WPt2Ni2 (C2/m), (110) surface, 9.5 Å film by DFT (PBEsol) → density of states within about 0.2 eV of the Fermi level 0.875 states/eV per atom
Ca<sub>5</sub>Au<sub>2</sub> (C2/c), (001) slab, 3.8 Å thick by r2SCAN meta-GGA → density of states within about 0.2 eV of the Fermi level 0.455 states/eV per atom
hexagonal close-packed Al by r2SCAN+D3(BJ)-ATM → density of states within about 0.2 eV of the Fermi level 0.382 states/eV per atom, mean Fermi velocity 15.27 10⁵ m/s
Sc<sub>3</sub>PTe (P2<sub>1</sub>/m), (010) slab, 7.8 Å thick by TM → density of states within about 0.2 eV of the Fermi level 1.086 states/eV per atom
Sr4Pt2Au (R-3m), (0001) surface, 8.5 Å film by r2SCAN+rVV10 → density of states within about 0.2 eV of the Fermi level 0.443 states/eV per atom
Ba<sub>3</sub>Al<sub>2</sub>GeSi, slab cut parallel to the (100) plane, ~11 Å thick, indexed on the ordered crystal's axes, outermost Al replaced by Mg by vdW-DF2 → density of states within about 0.2 eV of the Fermi level 0.553 states/eV per atom
Ta5WMo4 (P4/mmm) by DFT-LDA → density of states within about 0.2 eV of the Fermi level 0.682 states/eV per atom
Rh<sub>2</sub>CoSe<sub>6</sub> (C2/m), (100) slab, 9.1 Å thick by HISS → density of states within about 0.2 eV of the Fermi level 0.564 states/eV per atom
Mg<sub>4</sub>RhCu (I422), (100) slab, 12.6 Å thick by r2SCAN meta-GGA → density of states within about 0.2 eV of the Fermi level 0.419 states/eV per atom
Hf<sub>3</sub>Co<sub>2</sub>Cu (P4/mmm) by DFT (PBEsol) → density of states within about 0.2 eV of the Fermi level 0.837 states/eV per atom, shear modulus (Hill average) 55.99 GPa, Young's modulus (Hill average) 150.9 GPa, elastic constant C11 250.4 GPa, elastic constant C12 129.2 GPa, elastic constant C13 122.1 GPa
ZrTa5Ru6 (P2/m), (001) surface, 13.6 Å film by rMS-RPBEl → density of states within about 0.2 eV of the Fermi level 0.663 states/eV per atom
Ti<sub>5</sub>CuAl<sub>4</sub> (P4/mmm), (101) slab, 5.5 Å thick by HSE06 hybrid DFT → density of states within about 0.2 eV of the Fermi level 0.743 states/eV per atom
CaBe2Ge2-type SrPd<sub>2</sub>Sb<sub>2</sub>, (100) slab, 13.9 Å thick by HSE06 hybrid DFT → density of states within about 0.2 eV of the Fermi level 0.367 states/eV per atom
VCo<sub>4</sub>Ga<sub>3</sub>, slab cut parallel to the (100) plane, approx. thickness: 8 Å, orientation: {110} (parent cubic basis) by DFT-LDA → density of states within about 0.2 eV of the Fermi level 0.682 states/eV per atom, largest spin moment on one atom 0.002 μB
bcc Fe, (110) slab, 5.9 Å thick by r2SCAN meta-GGA → density of states within about 0.2 eV of the Fermi level 1.095 states/eV per atom, spin polarisation near the Fermi level -75.09 %, largest spin moment on one atom 2.965 μB, orbital moment of the most magnetic element 0.043 μB
NbNi (P4/mmm), (110) slab, 3.8 Å thick by DFT (PBEsol) → density of states within about 0.2 eV of the Fermi level 1.165 states/eV per atom
YbRu2Ge2 (I4/mmm), (100) surface, 6.3 Å film by r2SCAN meta-GGA (remark: doubtful: the average over energy may be far from the value at the Fermi level itself, and can even change the other way) → density of states within about 0.2 eV of the Fermi level 1.974 states/eV per atom
CaNi<sub>2</sub>Ga<sub>2</sub> (P4/nmm), (100) slab, 8.2 Å thick by HSE06 hybrid DFT → density of states within about 0.2 eV of the Fermi level 0.433 states/eV per atom
Ir<sub>2</sub>AuZn<sub>3</sub> (P4/mmm) by r2SCAN meta-GGA → density of states within about 0.2 eV of the Fermi level 0.260 states/eV per atom
YPt<sub>3</sub>As (I4mm), (100) slab, 6.0 Å thick by r2SCAN+SOC → density of states within about 0.2 eV of the Fermi level 0.458 states/eV per atom
Ir<sub>2</sub>Cu<sub>3</sub> (R-3m), (10-11) slab, 9.2 Å thick by r2SCAN meta-GGA → density of states within about 0.2 eV of the Fermi level 0.807 states/eV per atom
Nb5S2 (I4/mmm), (110) surface, 11.8 Å film by DFT (PBEsol) → density of states within about 0.2 eV of the Fermi level 0.794 states/eV per atom
Ti<sub>3</sub>TaRu<sub>4</sub> (P4/mmm) by HSE06 hybrid DFT → density of states within about 0.2 eV of the Fermi level 0.238 states/eV per atom
TiVAl<sub>2</sub> (I4/mmm) by DFT (PBEsol) → density of states within about 0.2 eV of the Fermi level 0.707 states/eV per atom, mean Fermi velocity 3.353 10⁵ m/s, shear modulus (Hill average) 65.06 GPa, Young's modulus (Hill average) 168.4 GPa, elastic constant C11 167.4 GPa, elastic constant C12 136.7 GPa